Simulation summary

compound; symmetry; functional; Reuss bulk modulus at room temperature from a machine-learning interatomic potential [GPa]
rhombohedral terbium tantalum carbide (TbTa4C5); R-3m, No. 166; PET-OMat, Reuss's bound at 300 K, on a structure that the potential relaxed and DFT didn't; 252.2
cubic intermetallic Li2YIn; Fm-3m, No. 225; a learned potential, Reuss's bound at 300 K, on a structure that the potential relaxed and DFT didn't; 42.8
cubic intermetallic LaLuCo4; F-43m, No. 216; a learned potential, Reuss's bound at 300 K, on a structure that the potential relaxed and DFT didn't; 94.6
rhombohedral lithium iron palladium phosphide (LiFe3PdP12); R-3, No. 148; a learned potential, Reuss's bound at 300 K, on a structure that the potential relaxed and DFT didn't; 146.1
trigonal lanthanum dysprosium oxide (LaDyO3); P3m1, No. 156; PET-OMat, Reuss's bound at 300 K, on a structure that the potential relaxed and DFT didn't; 108.4
tetragonal LiLa3Sb2Te2; P4/mmm, No. 123; a learned potential, Reuss's bound at 300 K, on a structure that the potential relaxed and DFT didn't; 51.1
orthorhombic intermetallic LaRh5Pd2In9; Amm2, No. 38; a learned potential, Reuss's bound at 300 K, on a structure that the potential relaxed and DFT didn't; 104
orthorhombic tantalum rhodium germanide (TaRhGe); Pnma, No. 62; a learned potential, Reuss's bound at 300 K, on a structure that the potential relaxed and DFT didn't; 226
rhombohedral thallium bismuth telluride (Tl3BiTe3); R3c, No. 161; a learned potential, Reuss's bound at 300 K, on a structure that the potential relaxed and DFT didn't; 25.2
orthorhombic hafnium iridium silicide (Hf3Ir2Si3); Cmcm, No. 63; a learned potential, Reuss's bound at 300 K, on a structure that the potential relaxed and DFT didn't; 198.9
α-NbPt3; -; PET-OMAD, Reuss's bound at 300 K (on a structure that the potential relaxed and DFT didn't); 250
orthorhombic lutetium nickel beryllium boride (Lu2NiBeB8); Amm2, No. 38; PET-OMat, Reuss's bound at 300 K, on a structure that the potential relaxed and DFT didn't; 181.4